Computed values

Calculations on a shorted MIM capacitor with a wurtzite Al0.67Sc0.33N(0001) dielectric and Pt(111) electrodes (8 cation planes thick, ordered alloy with zigzag chains of the rarer cation, fcc Pt strained to fit the film, abrupt single-domain model, polarized from bottom to top, with one added H atom in the layer of cation plane 6 from the bottom, one per 55 Å², neutral cell) with LDA on r2SCAN+rVV10 geometries (remark: not checked against measurements) yield a formation energy of the added H (relative to H2 at 0 K, uncorrected) of 0.16 eV.